Crystal & Symmetry & Theory & Result \\
\hline
C8H9F8N4NiSb & P4/nmm, #129 & r2SCAN+rVV10 & first moment of the normalized nickel partial phonon density of states 220 cm^-1; first moment of the normalized antimony partial phonon density of states 240 cm^-1; first moment of the normalized carbon partial phonon density of states 865 cm^-1; first moment of the normalized nitrogen partial phonon density of states 746 cm^-1; first moment of the normalized hydrogen partial phonon density of states 1643 cm^-1; first moment of the normalized fluorine partial phonon density of states 295 cm^-1 \\
Ag3CuIn4Te8 (silver copper indium telluride) & P-4, #81 & r2SCAN+rVV10 & square root of the c-axis mean-square displacement (MSD) of Te at 298 K 0.134 Å; root-mean-square displacement of tellurium perpendicular to the c axis at 298 K 0.130 Å \\